First-principles data

[r²SCAN on HSE06 geometries] baddeleyite-type HfO2, hydrogen–carbon complex (H_i–C_O), charge 0, spin 1/2, on the O site with 3 Hf at a mean 2.08 Å, about C1 symmetry, nucleus: Hf with 6 O at 2.03 to 2.27 Å and 1 C at 2.30 Å, 2.3 Å from the atom with the most spin (remark: this charge is never the stable one; the isotropic part lacks core polarization): isotropic ¹⁷⁷Hf hyperfine coupling a = 52.6 MHz, axial ¹⁷⁷Hf hyperfine coupling b (A∥ = a + 2b) = 5.57 MHz